Simulation summary

According to PBEsol+D3(BJ), MgAs2O6 [P-31m] (remark: doubtful) has a directionally averaged hole effective mass (harmonic mean) of 3.246 m_e.
According to r²SCAN+SOC, intermetallic KLi<sub>2</sub>AcBi<sub>2</sub> [P-3m1] has a directionally averaged hole effective mass (harmonic mean) of 0.155 m_e.
According to BEEF-vdW, lead zirconium tin oxide (Pb<sub>2</sub>ZrSnO<sub>6</sub>) [R3] has a directionally averaged hole effective mass (harmonic mean) of 1.346 m_e and an energy relative to the composition-weighted average of PbSnO<sub>3</sub> and PbZrO<sub>3</sub> in their R3c forms of -15.75 meV atom⁻¹.
At the DFT (PBEsol) level, SnGeSi<sub>4</sub>N<sub>8</sub> [Pm] shows a directionally averaged hole effective mass (harmonic mean) of 1.197 m_e, a VRH shear modulus G of 82.24 GPa, an isotropic Young's modulus in the Voigt–Reuss–Hill (VRH) scheme of 216.8 GPa, an ω<sub>max</sub>(Γ) of the simulation cell of 1056 cm-1, an energy relative to the composition-weighted average of GeSi<sub>2</sub>N<sub>4</sub> and SnSi<sub>2</sub>N<sub>4</sub> in their P21/m forms of 23.20 meV atom⁻¹ and a polycrystalline Poisson's ratio ν (Hill average) of 0.318.
At the r²SCAN+D3(BJ)-ATM level, Li<sub>4</sub>NaNBr<sub>2</sub> [R-3m] shows a directionally averaged hole effective mass (harmonic mean) of 1.137 m_e.
According to DFT (r2SCAN), calcium tin lead oxide (Ca<sub>8</sub>SnPbO<sub>10</sub>) [P4] (remark: doubtful) has a directionally averaged hole effective mass (harmonic mean) of 0.838 m_e.
At the DFT (r2SCAN) level, aluminum gallium sulfide (AlGa<sub>3</sub>S<sub>6</sub>) [Cm] shows a directionally averaged hole effective mass (harmonic mean) of 0.718 m_e, a VRH shear modulus G of 21.81 GPa, an isotropic Young's modulus in the Voigt–Reuss–Hill (VRH) scheme of 53.91 GPa, an energy relative to the composition-weighted average of Ga<sub>2</sub>S<sub>3</sub> and Al<sub>2</sub>S<sub>3</sub> in their I41md forms of 1.688 meV atom⁻¹, a polycrystalline Poisson's ratio ν (Hill average) of 0.236 and an aggregate compressional wave velocity V<sub>P</sub> of 4.639 km/s.
According to DFT (r2SCAN), Cd<sub>2</sub>MgSSe<sub>2</sub> [Cmc2<sub>1</sub>] has a directionally averaged hole effective mass (harmonic mean) of 0.482 m_e.
According to vdW-DF2, a sheet of indium telluride (InTe) [R-3m] (1 layer) has a directionally averaged hole effective mass (harmonic mean) of 2.157 m_e.
According to rev-vdW-DF2, Hf2ZrS3Se3 [Cm] has a directionally averaged hole effective mass (harmonic mean) of 0.263 m_e and an energy relative to the composition-weighted average of HfSSe and ZrSSe in their Cm forms of -0.561 meV atom⁻¹.
At the DFT (LDA) level, a sheet of BiRhBr6 [C2] (2 layers) (remark: doubtful) shows a directionally averaged hole effective mass (harmonic mean) of 2.098 m_e.
According to rev-vdW-DF2, rubidium tin chloride (RbSnCl<sub>3</sub>) [Amm2] has a directionally averaged hole effective mass (harmonic mean) of 0.100 m_e.
According to DFT (PBEsol), GaAlBAs3 [Pm] has a directionally averaged hole effective mass (harmonic mean) of 0.172 m_e.
At the DFT (r2SCAN) level, InAsP2Se6 [P21] shows a directionally averaged hole effective mass (harmonic mean) of 0.604 m_e.
At the DFT (PBEsol) level, SnZnCs<sub>2</sub>Te<sub>3</sub>Se [Cm] shows a directionally averaged hole effective mass (harmonic mean) of 0.456 m_e, a VRH shear modulus G of 9.42 GPa, an isotropic Young's modulus in the Voigt–Reuss–Hill (VRH) scheme of 24.12 GPa, an ω<sub>max</sub>(Γ) of the simulation cell of 217.1 cm-1, an energy relative to the composition-weighted average of Cs<sub>2</sub>ZnSnTe<sub>4</sub> and Cs<sub>2</sub>ZnSnSe<sub>4</sub> in their I-42m forms of 6.757 meV atom⁻¹ and a polycrystalline Poisson's ratio ν (Hill average) of 0.280.
At the DFT (PBEsol) level, Ca<sub>2</sub>NF [Fd-3m] (remark: doubtful) shows a directionally averaged hole effective mass (harmonic mean) of 2.910 m_e.